Relaxed structures from a DFT study of Se on P's site at the P core of the 30° Shockley partial in InP (F-43m)

They can include metastable forms and reference structures, such as a clean host or a free molecule. Learned potentials proposed many of the starting structures, and made any amorphous part.

The defect in the dipole's cell (In288P287Se, charge -1), relaxed in r2SCAN:
576
Lattice="22.3452 -20.4671 0.9988 21.172 20.4671 -0.9253 0 0 16.707" pbc="T T T"
P 13.013 9.803 -0.4
In 27.556 7.232 -0.255
P 27.524 9.788 -0.255
In 15.444 10.638 -0.271
In 29.918 10.676 -0.344
P 17.899 6.385 -0.225
P 25.15 6.379 -0.194
In 20.318 7.228 -0.19
P 20.292 9.785 -0.204
In 22.707 10.636 -0.2
P 15.468 13.197 -0.244
P 22.712 13.193 -0.159
In 17.894 14.044 -0.166
In 25.123 14.051 -0.198
In 25.222 3.823 -0.134
P 17.961 16.6 -0.07
P 25.158 16.606 -0.11
In 22.94 0.415 0.024
In 20.386 17.466 -0.045
P 13.355 -0.436 0.08
In 27.995 -2.98 0.235
In 13.473 -2.987 0.251
P 30.529 -7.232 0.395
In 11.148 -6.407 0.44
P 11.106 -3.876 0.418
P 32.973 -3.742 0.37
In 32.949 -6.322 0.487
P 8.743 -7.252 0.619
In 6.39 -2.981 0.751
In 35.414 -2.928 0.854
P 6.511 -0.415 0.959
In 4.145 0.43 0.97
P 42.937 -0.443 1.128
In 40.551 0.425 1.184
P 35.614 -0.396 1.287
P 4.412 2.989 1.256
P 6.935 6.401 1.442
In 6.823 3.853 1.472
In 35.924 3.888 1.522
P 35.971 6.437 1.558
In 9.379 7.213 1.643
P 33.52 3.128 1.69
In 31.148 7.302 1.701
P 31.13 9.847 1.728
In 11.801 10.678 1.672
P 9.8 -0.567 1.768
P 11.912 2.912 1.787
P 14.252 6.383 1.772
P 28.766 6.393 1.827
P 16.66 9.789 1.828
In 26.316 10.634 1.84
In 14.317 3.819 1.864
In 28.828 3.832 1.888
P 21.528 6.375 1.905
In 16.676 7.229 1.854
In 23.939 7.225 1.894
P 23.908 9.781 1.886
In 19.081 10.636 1.884
P 19.099 13.194 1.924
P 26.309 13.187 1.881
In 21.517 14.05 1.939
P 31.261 -0.454 1.977
P 19.183 2.975 1.954
P 26.43 2.971 1.957
In 21.595 3.819 1.969
P 21.577 16.608 2.035
In 23.994 17.476 2.003
P 16.901 -0.423 2.14
P 24.178 -0.443 2.106
In 19.308 0.421 2.112
In 26.576 0.417 2.07
In 12.074 0.345 2.164
P 19.524 -17.482 2.305
In 21.931 -16.619 2.264
P 22.005 -14.061 2.344
P 19.584 -7.237 2.349
In 21.994 -6.392 2.337
P 21.929 -3.838 2.256
In 17.065 -2.976 2.275
In 24.341 -2.994 2.268
In 33.503 0.663 2.334
In 17.2 -13.189 2.398
In 24.418 -13.207 2.36
P 17.203 -10.636 2.42
P 24.446 -10.65 2.378
In 19.609 -9.791 2.375
In 26.868 -9.812 2.426
P 26.859 -7.253 2.387
In 14.733 -6.376 2.424
P 14.666 -3.822 2.362
P 29.232 -3.841 2.356
In 31.65 -2.951 2.394
In 12.363 -9.768 2.541
In 29.279 -6.398 2.463
In 9.921 -2.952 2.523
P 31.731 -10.68 2.57
P 12.328 -7.213 2.553
P 34.164 -7.215 2.604
In 7.538 -6.418 2.723
In 36.6 -6.397 2.833
P 7.554 -3.881 2.808
P 36.656 -3.838 2.925
In 39.105 -3.009 3.026
P 3.007 -0.428 3.092
In 7.899 0.387 3.062
In 0.61 0.428 3.163
P 39.361 -0.461 3.253
In 36.972 0.372 3.359
P 8.126 2.94 3.477
P 37.097 2.956 3.572
In 34.77 7.286 3.653
In 10.584 3.742 3.784
In 32.379 3.993 3.805
P 10.592 6.325 3.752
P 32.344 6.521 3.793
In 13.012 7.219 3.842
P 13.011 9.792 3.779
In 29.927 10.666 3.833
In 27.558 7.241 3.917
P 27.526 9.795 3.92
In 15.438 10.64 3.906
P 15.459 13.203 3.933
P 15.537 2.967 3.983
P 30.037 2.97 3.963
In 17.958 3.816 4.031
In 25.218 3.823 4.037
P 17.893 6.375 3.955
P 25.154 6.379 3.979
In 20.312 7.223 3.989
P 20.29 9.781 3.973
In 22.705 10.635 3.978
P 22.715 13.193 4.019
In 17.887 14.044 4.014
In 25.127 14.052 3.983
In 30.122 0.39 4.104
P 22.816 2.969 4.063
P 17.949 16.602 4.119
P 25.177 16.612 4.076
In 20.373 17.467 4.133
P 27.734 -0.453 4.194
P 20.568 -0.437 4.184
In 15.654 0.413 4.221
In 22.964 0.416 4.178
P 23.134 -17.476 4.345
In 20.707 -2.988 4.332
P 13.232 -0.433 4.349
In 18.315 -16.629 4.402
In 25.554 -16.619 4.36
P 25.635 -14.058 4.446
In 20.797 -13.21 4.437
P 23.211 -7.245 4.433
In 18.368 -6.389 4.434
P 25.567 -3.851 4.374
P 18.305 -3.836 4.352
In 27.984 -2.995 4.418
P 18.39 -14.067 4.473
In 28.058 -13.207 4.531
P 20.815 -10.65 4.461
P 28.094 -10.646 4.529
In 15.995 -9.789 4.513
In 23.228 -9.801 4.463
P 15.966 -7.239 4.49
In 25.63 -6.406 4.464
P 32.986 -3.729 4.544
In 13.458 -2.981 4.46
P 13.592 -10.636 4.593
In 30.522 -9.795 4.64
P 30.533 -7.222 4.572
In 11.116 -6.351 4.654
In 32.953 -6.311 4.663
P 11.05 -3.779 4.677
P 8.734 -7.254 4.801
In 6.423 -3.007 4.933
In 35.452 -2.97 5.024
P 6.657 -0.446 5.138
In 33.586 0.657 5.131
In 4.25 0.429 5.182
P 42.897 -0.439 5.298
In 40.503 0.427 5.376
P 4.435 2.988 5.441
P 35.827 -0.472 5.488
In 6.874 3.83 5.539
P 6.93 6.391 5.622
In 35.949 3.896 5.673
P 35.977 6.444 5.725
In 9.366 7.211 5.81
In 11.797 10.676 5.846
P 11.838 2.881 5.944
P 33.562 3.107 5.862
In 31.141 7.301 5.901
P 31.129 9.841 5.912
In 14.27 3.787 6.039
In 28.816 3.833 6.029
P 14.233 6.356 5.952
P 28.759 6.391 6
In 16.66 7.214 6.03
P 16.651 9.776 6.001
In 26.315 10.626 6.019
P 19.198 2.974 6.129
P 26.42 2.969 6.129
In 21.607 3.821 6.145
P 21.532 6.376 6.08
In 23.943 7.223 6.068
P 23.906 9.778 6.062
In 19.074 10.626 6.059
P 19.095 13.185 6.097
P 26.302 13.177 6.064
In 21.511 14.044 6.114
P 31.465 -0.382 6.182
P 21.569 16.602 6.206
In 23.983 17.475 6.178
P 16.981 -0.439 6.261
P 24.151 -0.449 6.287
In 19.369 0.422 6.258
In 26.539 0.415 6.266
In 21.926 -16.619 6.441
P 21.926 -3.84 6.432
In 17.101 -2.992 6.437
In 24.337 -2.998 6.445
P 19.514 -17.48 6.481
P 22.003 -14.06 6.52
In 24.419 -13.205 6.534
P 19.583 -7.238 6.524
In 21.992 -6.394 6.514
P 14.714 -3.863 6.507
P 29.257 -3.816 6.531
In 12.097 0.376 6.537
In 17.206 -13.188 6.57
P 17.203 -10.635 6.594
P 24.448 -10.646 6.555
In 19.61 -9.792 6.55
In 26.87 -9.802 6.612
P 26.867 -7.241 6.567
In 14.758 -6.414 6.587
In 29.289 -6.378 6.641
In 31.679 -2.905 6.571
P 31.73 -10.681 6.748
In 12.378 -9.828 6.69
P 12.364 -7.286 6.674
P 34.16 -7.217 6.78
In 7.534 -6.446 6.913
In 9.932 -3.107 6.905
In 36.595 -6.401 7.021
P 7.528 -3.903 7.021
P 36.642 -3.844 7.13
In 39.081 -2.993 7.209
P 2.988 -0.429 7.237
In 0.6 0.433 7.306
In 7.661 0.419 7.345
P 39.298 -0.44 7.457
In 36.91 0.457 7.604
P 8.093 2.95 7.632
P 9.937 -0.64 7.767
P 37.093 3.012 7.76
In 34.766 7.264 7.831
P 10.578 6.314 7.921
In 10.568 3.728 7.973
In 32.362 3.902 7.954
P 32.353 6.454 7.961
In 12.998 7.212 8.018
P 13.006 9.787 7.953
In 29.915 10.646 8.015
P 15.559 2.971 8.144
P 29.996 2.999 8.129
P 17.899 6.386 8.129
In 27.554 7.222 8.098
P 27.518 9.776 8.098
In 15.435 10.629 8.082
P 15.463 13.19 8.108
In 30.172 0.452 8.211
P 22.821 2.967 8.242
In 17.971 3.832 8.198
In 25.225 3.821 8.217
P 25.148 6.375 8.158
In 20.318 7.227 8.163
P 20.288 9.782 8.15
In 22.702 10.631 8.155
P 22.703 13.186 8.198
In 17.887 14.039 8.186
In 25.113 14.039 8.165
P 27.779 -0.436 8.342
P 17.95 16.597 8.281
P 25.136 16.592 8.256
In 20.372 17.465 8.305
P 20.563 -0.435 8.372
In 15.862 0.432 8.363
In 22.958 0.414 8.367
P 23.132 -17.475 8.52
In 25.557 -16.619 8.53
P 18.312 -3.84 8.533
In 20.712 -2.987 8.511
P 13.529 -0.491 8.458
In 18.324 -16.616 8.584
P 25.631 -14.059 8.62
In 20.798 -13.203 8.613
P 20.816 -10.645 8.638
In 23.229 -9.798 8.64
P 23.213 -7.24 8.61
In 18.37 -6.395 8.613
In 25.632 -6.398 8.642
P 25.574 -3.841 8.55
In 13.551 -3.048 8.62
In 27.993 -2.981 8.588
P 18.39 -14.055 8.652
In 28.061 -13.227 8.708
P 28.092 -10.66 8.71
In 15.99 -9.803 8.692
P 15.968 -7.251 8.673
P 32.973 -3.74 8.724
P 13.587 -10.655 8.775
In 30.517 -9.799 8.815
P 30.528 -7.226 8.75
In 11.184 -6.574 8.814
In 32.948 -6.319 8.84
P 11.232 -4.064 8.827
P 8.742 -7.284 8.98
In 6.361 -3 9.127
In 35.413 -2.925 9.206
P 6.429 -0.45 9.371
In 4.089 0.446 9.389
P 42.917 -0.443 9.457
In 40.536 0.428 9.523
P 35.614 -0.393 9.636
P 4.409 2.992 9.627
In 6.872 3.791 9.717
P 6.928 6.362 9.808
In 35.923 3.887 9.875
P 35.968 6.437 9.913
P 9.999 -0.663 10.018
P 33.518 3.127 10.044
In 9.36 7.201 9.98
In 11.795 10.672 10.021
P 11.898 2.906 10.095
P 14.249 6.377 10.121
In 31.146 7.285 10.057
P 31.134 9.826 10.085
In 14.307 3.815 10.204
In 28.826 3.825 10.243
P 28.763 6.384 10.182
In 16.672 7.226 10.207
In 23.944 7.227 10.247
P 16.654 9.785 10.181
P 23.91 9.782 10.239
In 19.076 10.631 10.237
In 26.32 10.632 10.194
P 26.316 13.185 10.235
P 31.259 -0.454 10.332
P 19.199 2.978 10.303
P 26.428 2.968 10.312
In 21.607 3.826 10.319
P 21.533 6.38 10.257
P 19.087 13.188 10.277
In 21.503 14.041 10.294
In 26.575 0.415 10.426
P 21.547 16.597 10.388
In 23.957 17.463 10.36
P 17.006 -0.435 10.484
P 24.176 -0.442 10.463
In 12.273 0.38 10.482
In 19.385 0.428 10.463
In 21.923 -16.615 10.614
P 21.929 -3.836 10.612
In 17.122 -2.989 10.625
In 24.341 -2.993 10.623
P 19.516 -17.48 10.657
P 22 -14.057 10.696
In 24.417 -13.208 10.708
P 24.442 -10.649 10.733
In 19.607 -9.792 10.729
P 26.855 -7.252 10.745
P 19.583 -7.237 10.705
In 21.993 -6.391 10.691
P 14.743 -3.87 10.714
P 29.229 -3.84 10.711
In 31.649 -2.951 10.749
In 33.503 0.661 10.688
In 17.198 -13.191 10.752
P 17.2 -10.638 10.777
In 26.865 -9.812 10.787
In 14.768 -6.421 10.774
In 29.276 -6.397 10.819
In 9.998 -3.128 10.844
P 31.727 -10.688 10.922
In 12.39 -9.859 10.895
P 12.389 -7.326 10.906
P 34.161 -7.219 10.956
In 7.548 -6.424 11.084
In 36.596 -6.399 11.185
P 7.573 -3.88 11.162
P 36.651 -3.84 11.277
In 39.098 -3.009 11.378
P 2.898 -0.444 11.445
In 7.895 0.31 11.395
In 0.533 0.435 11.512
P 39.356 -0.46 11.6
In 36.969 0.373 11.711
P 8.171 2.876 11.781
P 37.092 2.958 11.929
In 34.774 7.274 12.022
In 10.617 3.725 12.135
P 10.594 6.31 12.083
P 13.008 9.79 12.128
In 32.379 3.989 12.161
P 32.345 6.516 12.151
In 13.011 7.216 12.191
In 29.926 10.66 12.186
P 15.558 2.974 12.318
P 30.035 2.968 12.319
P 17.9 6.383 12.306
P 25.154 6.38 12.334
In 20.318 7.226 12.341
In 27.558 7.238 12.272
P 20.291 9.782 12.326
P 27.526 9.791 12.274
In 15.435 10.639 12.259
In 22.706 10.632 12.331
P 15.454 13.202 12.286
In 25.121 14.044 12.335
P 22.818 2.971 12.418
In 17.972 3.827 12.376
In 25.219 3.824 12.392
P 22.71 13.188 12.371
In 17.881 14.042 12.369
P 25.16 16.597 12.416
In 15.762 0.422 12.537
In 22.973 0.418 12.544
In 30.12 0.389 12.461
P 17.937 16.599 12.473
In 20.359 17.464 12.49
P 13.387 -0.452 12.616
P 27.731 -0.452 12.552
P 20.58 -0.433 12.563
P 23.111 -17.474 12.7
In 25.532 -16.615 12.704
P 18.318 -3.836 12.726
P 25.563 -3.848 12.732
In 20.717 -2.986 12.695
In 18.31 -16.626 12.757
P 18.385 -14.064 12.83
P 25.626 -14.057 12.8
In 20.791 -13.207 12.79
P 20.81 -10.647 12.817
In 23.223 -9.799 12.816
P 23.206 -7.242 12.789
In 18.374 -6.389 12.796
In 25.626 -6.403 12.82
In 13.509 -3.009 12.775
In 27.981 -2.994 12.774
In 28.058 -13.229 12.88
P 28.094 -10.663 12.887
In 15.997 -9.794 12.877
P 15.974 -7.244 12.865
P 30.531 -7.228 12.926
P 32.985 -3.732 12.898
P 13.599 -10.652 12.979
In 30.52 -9.802 12.991
In 11.163 -6.452 12.972
In 32.95 -6.315 13.016
P 11.149 -3.917 12.954
P 8.748 -7.263 13.154
In 6.392 -2.985 13.274
In 35.451 -2.971 13.379
P 6.533 -0.44 13.448
In 4.165 0.403 13.502
In 33.588 0.655 13.486
P 42.864 -0.442 13.663
In 40.478 0.426 13.736
In 6.819 3.782 13.749
P 35.831 -0.473 13.844
P 4.394 2.965 13.79
In 35.949 3.897 14.035
P 6.939 6.338 13.974
P 35.977 6.444 14.097
In 9.373 7.191 14.139
P 9.82 -0.587 14.16
P 33.562 3.105 14.219
In 11.795 10.671 14.196
P 11.899 2.9 14.272
P 14.249 6.376 14.299
In 31.142 7.306 14.257
P 31.131 9.846 14.269
In 14.31 3.81 14.381
In 28.815 3.835 14.385
P 21.534 6.379 14.435
P 28.76 6.394 14.356
In 16.673 7.227 14.382
In 23.945 7.228 14.423
P 16.657 9.787 14.354
P 23.912 9.783 14.416
In 19.079 10.631 14.413
In 26.321 10.637 14.372
P 19.096 13.188 14.45
P 26.317 13.19 14.411
P 31.466 -0.383 14.536
P 19.196 2.978 14.483
P 26.42 2.971 14.485
In 21.606 3.823 14.499
In 21.512 14.044 14.466
In 23.981 17.467 14.522
P 16.964 -0.428 14.645
In 19.355 0.426 14.632
In 26.537 0.417 14.626
P 21.566 16.601 14.557
P 24.149 -0.446 14.656
In 12.082 0.339 14.687
P 19.504 -17.481 14.836
In 21.914 -16.615 14.796
P 21.924 -3.837 14.799
In 17.091 -2.981 14.8
In 24.335 -2.995 14.806
P 21.996 -14.057 14.874
In 17.205 -13.185 14.931
In 24.41 -13.2 14.882
P 24.445 -10.642 14.907
In 19.608 -9.788 14.91
P 19.58 -7.234 14.891
P 26.867 -7.242 14.919
In 14.752 -6.391 14.948
In 21.99 -6.392 14.874
P 14.702 -3.84 14.88
P 29.258 -3.818 14.885
In 31.679 -2.907 14.925
P 17.202 -10.632 14.963
In 26.869 -9.804 14.96
In 29.289 -6.381 14.993
In 9.949 -2.963 15.035
P 31.728 -10.698 15.097
In 12.377 -9.809 15.068
P 12.361 -7.267 15.063
P 34.158 -7.221 15.133
In 7.546 -6.403 15.256
P 7.561 -3.863 15.34
In 36.593 -6.403 15.375
P 36.641 -3.846 15.485
In 39.08 -2.995 15.568
P 2.951 -0.436 15.584
In 7.943 0.139 15.642
In 0.576 0.434 15.665
P 39.299 -0.443 15.827
In 36.91 0.453 15.965
Se 8.156 2.922 16.001
P 37.095 3.008 16.118
In 34.762 7.286 16.197
In 10.779 3.797 16.346
In 32.364 3.908 16.309
P 10.594 6.35 16.274
P 32.354 6.461 16.317
In 13.026 7.234 16.369
P 15.551 2.977 16.501
P 29.999 3.002 16.484
In 30.175 0.455 16.564
P 22.816 2.969 16.599
In 17.964 3.828 16.553
P 20.539 -0.432 16.746
P 27.783 -0.435 16.696
In 15.73 0.422 16.711
P 23.129 -17.474 16.871
In 18.324 -16.617 16.942
In 25.549 -16.605 16.878
P 18.29 -3.829 16.903
P 25.577 -3.841 16.905
In 20.695 -2.985 16.873
P 18.392 -14.057 17.009
P 25.625 -14.051 16.97
In 20.798 -13.203 16.971
In 28.055 -13.233 17.041
P 20.818 -10.645 16.993
In 23.23 -9.797 16.994
P 15.952 -7.229 17.042
P 23.216 -7.241 16.964
In 18.358 -6.384 16.975
In 25.633 -6.397 16.994
P 28.095 -10.667 17.054
In 15.984 -9.783 17.054
P 13.578 -10.627 17.155
In 30.52 -9.806 17.165
